| Crystal | Symmetry | Functional | D(E) averaged from about 0.2 eV below to about 0.2 eV above EF [states/eV per atom] | Mean magnitude of the group velocity on the Fermi surface [10⁵ m/s] |
|---|---|---|---|---|
| WNiCu2 | P4mm | r2SCAN | 0.598 | 4.332 |